| Crystal | Symmetry | Case | Functional | Lowest ω_opt(Γ) (< 0 if imaginary) [cm⁻¹] |
|---|---|---|---|---|
| Tl2H2I3Br | No. 42 | +1% (001) biaxial strain, out-of-plane dimension fixed | r2SCAN | 17.29 |
| Zr3FeRh2 | No. 123 | - | r2SCAN | 69.88 |
| CsRbKSb | No. 216 | - | PBEsol+D3 | 49.93 |
| ZrTiNb2N2 | Pm | - | PET-OMat-S (machine-learned potential) | 115.9 |